First-principles data

With HSE06 on r²SCAN geometries, we obtain for an In atom (bonded to 6 O at 2.08 to 2.37 Å) in amorphous In-Ga-Zn oxide (In:Ga:Zn = 2:3:1) (defect-free, quenched sample 2) (remark: such values missed their lab check, which had only other elements; a learned potential made the glass) a quadrupole coupling C_Q of ¹¹⁵In of 203 MHz.

Calculations on the gas-phase dissociative electron attachment e⁻ + SiBr(NMe2) → SiBr⁻ + NMe2 with PBE0-D3(BJ)//ωB97X-D3(BJ) (remark: not checked against measurements) yield a thermochemical threshold energy at 0 K of 2.43 eV.

With DFT (r2SCAN), we obtain for the point defect $\mathrm{N_{B}}$ in c-BN (charge 0) a Bader charge of N (one atom 0.0 Å from the defect's centre) of -0.13 e, a Bader charge of N (mean over 3 atoms 1.4 Å from the defect's centre) of -1.44 e, a Bader charge of N (one atom 2.3 Å from the defect's centre) of -2.19 e, a Bader charge of B (mean over 3 atoms 2.3 Å from the defect's centre) of 2.20 e, a Bader charge of B (mean over 6 atoms 2.6 Å from the defect's centre) of 2.19 e and a Bader charge of N (mean over 2 atoms 2.6 Å from the defect's centre) of -2.19 e.

With HSE06 on r²SCAN geometries, we obtain for an O atom (bonded to 1 In, 2 Ga and 1 Zn; 4.00 Å from the defect) at interstitial H (charge +1; as a hydroxyl; nearest metals Zn at 2.4 Å, Zn at 2.5 Å, Zn at 2.5 Å, In at 2.7 Å and Ga at 2.9 Å) in a-InGaZnO$_4$ (remark: such values missed their lab check; a learned potential made the glass) a quadrupole coupling C_Q of ¹⁷O of 3.32 MHz.